DFT results

one Pt atom on free-standing monolayer 1H-WSe2 with one W vacancy
functional: HSE06+rVV10 on r²SCAN+rVV10 geometries
remark: not checked against measurements; leaving the opening costs more
ΔE‡ for downward passage through the sheet, relative to the landing site on the upper face: 0.15 eV
bottom-to-top penetration barrier (Eb) from the as-landed adsorbed state: 0.15 eV

scandium nickel carbide ScNiC₂ (#129), r2SCAN-optimized geometry
functional: HSE06
product of bulk resistivity and electron mean free path for current along a, with constant mean free path: 14.3 ×10⁻¹⁶ Ω m²
resistivity–mean free path product for transport along c, constant-λ approximation: 13.1 ×10⁻¹⁶ Ω m²
ρλ product (constant mean free path, from the direction-averaged conductivity): 13.9 ×10⁻¹⁶ Ω m²